Simulation summary

Formula	Symmetry	System	Method	Remark	Result
TiRu2IrAl2	Cmmm	-	PET-OMAD-S (machine-learned potential)	without LO-TO splitting	highest Γ-point phonon frequency 355 1/cm
LaGeN2F	Cmcm	-2.4% axial strain along [100] at fixed cross-section	r2SCAN	-	elastic strain energy 3.747 meV atom⁻¹; uniaxial stress (tension positive) -3.181 GPa
1T-PdSe2	P-3m1	+0.75% shear strain between [0001] and [1-100]	HISS	-	lowest zone-centre optic mode frequency (negative when imaginary) 161.2 1/cm
CsH2I	Pmmn	-	rVV10	-	lowest zone-centre optic mode frequency (negative when imaginary) -185.1 1/cm